First-principles data

According to r²SCAN, Y3PdAl3Si2 (space group P-62m) has a transition temperature T_c calculated with μ* set to 0.10 of 1.8 K and a transition temperature T_c calculated with μ* set to 0.16 of 0.41 K.
At the r²SCAN level, orthorhombic ScCuSi (space group Pnma) shows a transition temperature T_c calculated with μ* set to 0.10 of 0.00 K and a transition temperature T_c calculated with μ* set to 0.16 of 0.00 K.
According to r²SCAN, Y8C3NS4 (space group R-3m) has a transition temperature T_c calculated with μ* set to 0.10 of 0.00 K and a transition temperature T_c calculated with μ* set to 0.16 of 0.00 K.
At the r²SCAN level, orthorhombic Sc3Si5 (space group Fdd2) shows a transition temperature T_c calculated with μ* set to 0.10 of 0.56 K and a transition temperature T_c calculated with μ* set to 0.16 of 0.00 K.
At the r²SCAN level, hexagonal Ta4GaC3 (space group P6_3/mmc) shows a transition temperature T_c calculated with μ* set to 0.10 of 2.2 K and a transition temperature T_c calculated with μ* set to 0.16 of 0.62 K.
According to r²SCAN, orthorhombic NbMo5 (space group Cmmm) has a transition temperature T_c calculated with μ* set to 0.10 of 0.18 K and a transition temperature T_c calculated with μ* set to 0.16 of 0.00 K.
According to PBEsol+SOC, orthorhombic NbTe3 (space group Cmcm) has a transition temperature T_c calculated with μ* set to 0.10 of 0.84 K and a transition temperature T_c calculated with μ* set to 0.16 of 0.17 K.
According to r²SCAN, cubic Cu5Zn8 (space group I-43m) has a transition temperature T_c calculated with μ* set to 0.10 of 0.00 K and a transition temperature T_c calculated with μ* set to 0.16 of 0.00 K.
According to r²SCAN, LaPd2Ga3 (space group P6/mmm) has a transition temperature T_c calculated with μ* set to 0.10 of 1.9 K and a transition temperature T_c calculated with μ* set to 0.16 of 0.66 K.
According to r²SCAN, YRh2Si (space group P63/mmc) has a transition temperature T_c calculated with μ* set to 0.10 of 0.00 K and a transition temperature T_c calculated with μ* set to 0.16 of 0.00 K.
At the r²SCAN level, hexagonal BaNi2Al9 (space group P6/mmm) shows a transition temperature T_c calculated with μ* set to 0.10 of 0.99 K and a transition temperature T_c calculated with μ* set to 0.16 of 0.16 K.
According to r²SCAN, tetragonal CaIr2Ge2 (space group I4/mmm) has a transition temperature T_c calculated with μ* set to 0.10 of 0.00 K and a transition temperature T_c calculated with μ* set to 0.16 of 0.00 K.
At the r²SCAN level, ScRh3 (space group Pm-3m) shows a transition temperature T_c calculated with μ* set to 0.10 of 1.3 K and a transition temperature T_c calculated with μ* set to 0.16 of 0.26 K.
At the PBEsol+SOC level, rock-salt ScBi (space group Fm-3m) shows a transition temperature T_c calculated with μ* set to 0.10 of 0.00 K and a transition temperature T_c calculated with μ* set to 0.16 of 0.00 K.
At the r²SCAN level, tetragonal LaCoNiAs2 (space group P4/nmm) shows a transition temperature T_c calculated with μ* set to 0.10 of 1.1 K and a transition temperature T_c calculated with μ* set to 0.16 of 0.26 K.
According to PBEsol+SOC, hexagonal Hf2S (space group P6_3/mmc) has a transition temperature T_c calculated with μ* set to 0.10 of 0.14 K and a transition temperature T_c calculated with μ* set to 0.16 of 0.00 K.
According to r²SCAN, tetragonal Ti3Mn2Pt (space group P4/mmm) has a transition temperature T_c calculated with μ* set to 0.10 of 0.00 K and a transition temperature T_c calculated with μ* set to 0.16 of 0.00 K.
According to r²SCAN, NbH (space group Cccm) has a transition temperature T_c calculated with μ* set to 0.10 of 0.15 K and a transition temperature T_c calculated with μ* set to 0.16 of 0.00 K.
At the r²SCAN level, tetragonal TiPdPtAu (space group I-4m2) shows a transition temperature T_c calculated with μ* set to 0.10 of 0.00 K and a transition temperature T_c calculated with μ* set to 0.16 of 0.00 K.
According to PBEsol+SOC, tetragonal SrPtGe3 (space group I4mm) has a transition temperature T_c calculated with μ* set to 0.10 of 0.48 K and a transition temperature T_c calculated with μ* set to 0.16 of 0.00 K.
At the r²SCAN level, hexagonal Mg4Ir2GeSi (space group P-6m2) shows a transition temperature T_c calculated with μ* set to 0.10 of 0.00 K and a transition temperature T_c calculated with μ* set to 0.16 of 0.00 K.
At the r²SCAN level, orthorhombic Ni2Si (space group Pmmn) shows a transition temperature T_c calculated with μ* set to 0.10 of 0.00 K and a transition temperature T_c calculated with μ* set to 0.16 of 0.00 K.
At the r²SCAN level, orthorhombic Y2HfN3 (space group Immm) shows a transition temperature T_c calculated with μ* set to 0.10 of 1.4 K and a transition temperature T_c calculated with μ* set to 0.16 of 0.18 K.
According to r²SCAN, rhombohedral Ag2Al5 (space group R-3m) has a transition temperature T_c calculated with μ* set to 0.10 of 1.1 K and a transition temperature T_c calculated with μ* set to 0.16 of 0.17 K.